Calculated properties

* Zr2AlSn3 (Amm2): DFT-r2SCAN electrons per atom (filled shells, Sn 5p) 2.7, band centre from the Fermi level (filled shells, Sn 5p) -3.13 eV
* Ag2GeO3 (silver metagermanate) (Cmc2_1): DFT-r2SCAN electrons per atom (filled shells, Ag 4d) 9.9, band centre from the valence band top (filled shells, Ag 4d) -2.22 eV, electrons per atom (filled shells, Ge 4s) 0.5, band centre from the valence band top (filled shells, Ge 4s) -8.33 eV, electrons per atom (filled shells, Ge 4p) 1.0, band centre from the valence band top (filled shells, Ge 4p) -5.24 eV
* MgAg2Al (Fm-3m): DFT-r2SCAN electrons per atom (filled shells, Ag 4d) 9.8, band centre from the Fermi level (filled shells, Ag 4d) -5.86 eV, electrons per atom (filled shells, Al 3p) 3.2, band centre from the Fermi level (filled shells, Al 3p) -3.29 eV
* Ta5W4Mo (P4/mmm): DFT-r2SCAN electrons per atom (filled shells, Ta 5d) 4.0, band centre from the Fermi level (filled shells, Ta 5d) -2.10 eV, electrons per atom (filled shells, W 5d) 5.0, band centre from the Fermi level (filled shells, W 5d) -2.02 eV, electrons per atom (filled shells, Mo 4d) 5.3, band centre from the Fermi level (filled shells, Mo 4d) -1.92 eV
* C4H5IN4O2 (P-1): r2SCAN+rVV10 electrons per atom (filled shells, C 2p) 2.8, band centre from the valence band top (filled shells, C 2p) -4.53 eV, electrons per atom (filled shells, H 1s) 0.7, band centre from the valence band top (filled shells, H 1s) -4.64 eV, electrons per atom (filled shells, O 2p) 4.4, band centre from the valence band top (filled shells, O 2p) -3.24 eV
* Pu3MgK4O12 (Im-3m): r2SCAN+U electrons per atom (filled shells, O 2p) 4.6, band centre from the valence band top (filled shells, O 2p) -2.77 eV
* InZn4Se5 (R3m): r2SCAN+rVV10 electrons per atom (filled shells, Zn 3d) 10, band centre from the Fermi level (filled shells, Zn 3d) -7.77 eV, electrons per atom (filled shells, In 5s) 1.4, band centre from the Fermi level (filled shells, In 5s) -4.96 eV, electrons per atom (filled shells, In 5p) 1.4, electrons per atom (filled shells, Se 4p) 5.0
* Co2Sc5Ge (I4/mcm): DFT-r2SCAN electrons per atom (filled shells, Ge 4p) 3.6, band centre from the Fermi level (filled shells, Ge 4p) -2.52 eV
* Y4GeCBi (Cmcm): DFT-r2SCAN electrons per atom (filled shells, Y 4d) 1.9, electrons per atom (filled shells, Ge 4s) 1.4, band centre from the Fermi level (filled shells, Ge 4s) -8.43 eV, electrons per atom (filled shells, Ge 4p) 3.4, band centre from the Fermi level (filled shells, Ge 4p) -2.16 eV, electrons per atom (filled shells, C 2p) 3.3
* FeAsP (Pmn2_1): DFT-r2SCAN electrons per atom (filled shells, Fe 3d) 7.0, band centre from the valence band top (filled shells, Fe 3d) -1.64 eV, electrons per atom (filled shells, As 4s) 1.7, band centre from the valence band top (filled shells, As 4s) -10.96 eV, electrons per atom (filled shells, As 4p) 3.4, band centre from the valence band top (filled shells, As 4p) -3.76 eV
* Ba2SiAs2 (P2_1/c): r2SCAN+rVV10 electrons per atom (filled shells, Ba 5p) 6.0, band centre from the valence band top (filled shells, Ba 5p) -13.57 eV, electrons per atom (filled shells, Si 3p) 2.9, electrons per atom (filled shells, As 4s) 1.7, band centre from the valence band top (filled shells, As 4s) -10.23 eV, electrons per atom (filled shells, As 4p) 4.5
* Pu2BaK2O7 (I4/mmm): r2SCAN+U electrons per atom (filled shells, K 3p) 6.0, band centre from the valence band top (filled shells, K 3p) -12.65 eV, electrons per atom (filled shells, Ba 5p) 5.9, band centre from the valence band top (filled shells, Ba 5p) -11.43 eV, electrons per atom (filled shells, Pu 6d) 1.6, band centre from the valence band top (filled shells, Pu 6d) -3.31 eV